First-principles data

- Pt1 S1 Si1(100) (Pca2_1, no. 29), 8.6 Å thick film: EV93 ionization potential (IP) 4.43 eV
- ScHf2Ga9 (P4/mmm): r²SCAN electronic density of states near the Fermi level (within about 0.4 eV) 0.323 states/eV per atom
- ordered In0.25Al0.75P (Pm, no. 6), neutral In antisite on the P site (In_P) (site 1 of 4), 32 atoms/cell: r²SCAN+D3(BJ) computed maximum bandgap in the neighbourhood of the Fermi energy 0.530 eV, computed HOMO-LUMO energy gap ΔEHL 0.323 eV
- Ni2 Pt1 Ru1(110) (P4/mmm, no. 123), 5.6 Å thick film: r²SCAN nearest-neighbor distance averaged over all atoms 2.505 Å, geometric slab thickness excluding atomic radii 3.788 Å, minimum atomic pair distance r_min 2.468 Å
- InGa3Se3S (Pm), sheet, 1 layer: DFT-LDA ionization potential (IP) 5.91 eV
- Pd1 Rh1 Sc2(110) (P4/mmm, no. 123), 6.8 Å thick film: r²SCAN+SOC (remark: doubtful: it includes the strain energy of another functional's geometry) γ_surf 1.46 J/m^2
- ilmenite CdSnO3 (R-3), neutral C interstitial, 40-atom cell, from the pure elements: SOGGA11 (remark: doubtful: it includes the strain energy of another functional's geometry) E_f 5.52 eV
- MgC2 (P42/mnm), In substituting for Mg, 1 in 16: DFT-LDA (remark: doubtful: it includes the strain energy of another functional's geometry) substitution energy E_sub 2.60 eV
- Mg3Cd3Se4Te2 (P3m1), Bi substituting for Se (site 1 of 4), 1 in 16: HSE (remark: doubtful: a missing or small moment may come from starting with too little spin, or none) computed maximum bandgap in the neighbourhood of the Fermi energy 1.032 eV, total spin magnetic moment of the cell 0.000 μB, maximum spin magnetic moment on a single atom 0.000 μB
- Ga1 Si2 Y2, (100)-oriented film, slab thickness of about 8 Å, indexed in the ordered cell, Y atoms nearest the surface replaced with Lu: HISS vacuum work function 3.96 eV
- Al2 As5 B1 Ga2 (R3m, no. 160): HISS computed electronic band gap 1.12 eV
- Pb4 S1 Se4 Sn1(010) (C2/m, no. 12), 8.5 Å thick film: vdW-DF3-opt1 computed direct gap Eg,dir 1.009 eV